DFT results

Within r²SCAN, O vacancy with added F near the amorphous Al$_{2}$O$_{3}$/amorphous SiO$_{2}$ interface (depth in a-Al$_{2}$O$_{3}$ = 1.2 Å, relative to interface 2) (remark: one site in one model; a lower structure may be missing; not checked against measurements) is found to have a binding energy (positive if bound) relative to interstitial F 4.7 Å into the amorphous SiO2 (Fermi level at the VBM of amorphous Al2O3) of 2.94 eV and a binding energy (positive if bound) relative to interstitial F 4.7 Å into the amorphous SiO2 (Fermi level at mid-gap of amorphous Al2O3) of 2.94 eV.